Calculated properties

[spin-polarized r2SCAN+rVV10 on geometries relaxed without spin] orthorhombic (Pca2_1) Hf0.5Zr0.5O2(001) ferroelectric capacitor with Ti-terminated TiN(111) electrodes at zero bias, 8 cation planes thick, ordered alloy, rock-salt TiN strained to fit the film, abrupt single-domain model, polarization counted from cubic fluorite, polarized from bottom to top, with one O vacancy between cation planes 7 and 8 from the bottom, on a site that is fourfold in the bulk, one per 79 Å², neutral cell (remark: not checked against measurements; the film became distorted at an interface): vacancy formation energy (relative to O2 at 0 K, uncorrected) = 5.90 eV
[LDA on r2SCAN+rVV10 geometries] a shorted capacitor of polar (Pca21) Hf0.5Zr0.5O2 (001) between Mo(110) electrodes, 8 cation planes thick, ordered alloy, bcc Mo strained to fit the film, abrupt single-domain model, polarization counted from cubic fluorite, polarized from bottom to top, with one O vacancy between cation planes 3 and 4 from the bottom, on a site that is fourfold in the bulk, one per 79 Å², neutral cell (remark: not checked against measurements): vacancy formation energy (relative to O2 at 0 K, uncorrected) = 6.53 eV